Calculated properties

Within B3LYP, PbMg2SiP4 (space group I-4, #82) is found to have a mixing energy relative to MgSiP2 and MgPbP2 in the I-42d structure of 6.738 meV/atom.